Formula; System; Method; Remark; Core-level Si 2p binding-energy shift (relative to the mean line inside the Si) [eV]; Initial-state part of the Si 2p shift (relative to the mean line inside the Si) [eV]; Final-state (screening) part of the Si 2p shift (relative to the mean line inside the Si) [eV]
film of Hf0.5Zr0.5O2 on SiO2-covered Si(001); "Si atom (bonded to 4 O at 1.60 to 1.63 Å; 2.5 Å into the amorphous SiO2 from the SiO2/Hf0.5Zr0.5O2 interface nearest the channel's upper face) in a stack"; PBEsol ΔSCF on HSE06 geometries; "atoms' shifts narrowly missed their lab check; one small model of the interface; the frozen core made Si's shifts 12% too large in test molecules; includes this model's interface dipole"; 3.31; 1.25; 2.06